DFT results

CdZn(CN2)2 (I2_12_12_1, No. 24)
functional: r2SCAN+rVV10
volume per atom: 14.5 Å³/atom

Ta5Mo4B2 (Cmmm), spin-orbit: if heavy
functional: the Boltzmann equation for a metal (on r2SCAN's electron-phonon coupling, with PBEsol's spin-orbit correction)
intrinsic (phonon-limited) resistivity ρ_e-ph at T = 300 K (r²SCAN plus SOC correction, if any): 9.75 uOhm cm
smallest principal value of the phonon-limited resistivity tensor at 300 K: 7.24 uOhm cm
resistivity anisotropy ρ_max/ρ_min: 3.50
electronic mean free path ℓ at T = 300 K from r²SCAN, with any spin–orbit coupling correction included: 13.9 nm
τ_Drude (300 K, r2SCAN, SOC-corrected where applicable): 17.5 fs
r2SCAN square-wire resistivity ρ (w = 8 nm, T = 300 K, any SOC correction included): 17.5 uOhm cm

ZnMo3Te4 (P1, No. 1)
functional: r2SCAN, on the structure from r2SCANh, of the electrons alone, at long wavelengths
r2SCAN refractive index: 4.223
birefringence Δn (r2SCAN): 0.295

CsTaB2O6 (Pmn2_1, No. 31)
functional: r2SCAN+rVV10
volumetric mass density: 4.97 g cm⁻³
energy relative to the most stable decomposition products: -9 meV atom⁻¹
E_coh: 6.70 eV/atom

PON (P4_1, No. 76)
functional: DFT (r2SCAN)
orientationally averaged coefficient of linear thermal expansion α_L at 300 K from fully quasiharmonic r²SCAN calculations: 5.9 10⁻⁶/K
fraction of the positive contribution to thermal expansion canceled by modes with negative Grüneisen parameters at 300 K (r2SCAN): 0.00 %

Ag2AlBSe4 (I-4, No. 82)
functional: strained cells' stresses (r2SCAN)
longitudinal (P-wave) modulus fed into AMSET: 92 GPa

MgCu2Ga (P6_3/mmc, No. 194)
functional: DFT (r2SCAN)
rms Fermi velocity: 10.79 10⁵ m/s
plasma frequency ω_p along a: 7.80 eV
plasma frequency ω_p along b: 7.80 eV
intraband plasma frequency for c-axis polarisation: 5.55 eV

CaBi2O4 (P-1, No. 2)
functional: r2SCAN with the gap of HSE06, with independent particles
193 nm k value of the film: 1.22
film refractive index at 193 nm: 2.22

AlCr12Rh7O48 (R3, No. 146)
functional: r2SCAN+U
volumetric mass density: 3.62 g cm⁻³
energy relative to the most stable decomposition products: 33 meV atom⁻¹

GeSi7O16 (Cmmm, No. 65), temperature: 300
functional: Boltzmann equation in the hybrid HSE06
direction-averaged lattice thermal conductivity κ_lat at 300 K from the HSE06 phonon BTE: 50.30 W/m-K
lowest principal lattice thermal conductivity (LTC) at 300 K from an HSE06 phonon BTE calculation: 34.59 W/m-K
anisotropy factor κ_lat(max)/κ_lat(min) at T = 300 K from the BTE with the HSE06 hybrid functional: 2.30
mean relative phonon linewidth at 300 K (BTE, HSE06): 0.53 %

Ge3O3N2 (Cmc2_1, No. 36), wavelength: 248, thickness: 2000, diameter: 50, bias: 3, gap: HSE06, bands: semilocal
functional: a photodiode's simulation (drift-diffusion, with HSE06's gap and AMSET on r2SCAN's bands)
photodetector bandwidth: 5.46 GHz
quantum efficiency under 248 nm illumination: 100 %
bandwidth-efficiency product (BEP): 5.46 GHz
J_sat: 623.2 A/cm²

Si13As9 (P2/m, No. 10), (102) surface plane
functional: DFT (r2SCAN)
remark: may be polar
surface energy: 0.37 J m⁻²

K2NiF6 (Fm-3m, No. 225)
functional: hybrid DFT (HSE06)
calculated minimum direct band gap: 4.57 eV

SrPd2Al2 (P4/nmm, No. 129), (103) surface plane
functional: learned potential, on a structure that it relaxed and DFT didn't
machine-learning force field (MLFF) adsorption energy ΔE_ads of H at a geometry relaxed only with the MLFF: -0.45 eV
ML-potential ΔE_ads(CO) on the ML-relaxed, not DFT-relaxed, structure: -0.75 eV
MLIP-predicted ΔE_H* − ΔE_CO* on a structure relaxed with the MLIP only: 0.30 eV

LaGa3O6 (C2/c), (22-1) surface
functional: DFT (r2SCAN)
surface energy: 0.88 J m⁻²

WP (P6_3/mmc, No. 194), (10-11) surface plane
functional: DFT (r2SCAN)
electron work function: 4.35 eV